{"compound": "monoclinic Na2LaScTe4", "space_group": "P2/m", "method": "mBEEF", "remark": "doubtful", "average electron effective mass [m₀]": 0.70}
{"compound": "monoclinic Na2PbHfSe4", "space_group": "P2/m", "method": "SCAN+rVV10", "remark": "doubtful", "average electron effective mass [m₀]": 0.56}
{"compound": "rhombohedral Cs2Rb2KCuAs2", "space_group": "R-3m", "method": "DFT-PBEsol", "average electron effective mass [m₀]": 0.19}
{"compound": "C8H20AuF6N4P", "space_group": "C2/m", "system": "at 1 GPa", "method": "rVV10", "remark": "doubtful", "average electron effective mass [m₀]": 1.69}
{"compound": "SnCl3Br", "space_group": "Pmn21", "system": "at 2 GPa", "method": "TASK", "average electron effective mass [m₀]": 1.19}
{"compound": "rhombohedral CaYPTe", "space_group": "R3m", "method": "DFT-r2SCAN", "average electron effective mass [m₀]": 0.33}
{"compound": "CaMgTi4O10", "space_group": "Amm2", "method": "r²SCAN+rVV10", "remark": "doubtful", "average electron effective mass [m₀]": 1.35}
{"compound": "monoclinic Hf3TiS2Se6", "space_group": "C2/m", "method": "r²SCAN+D3(BJ)", "average electron effective mass [m₀]": 0.54}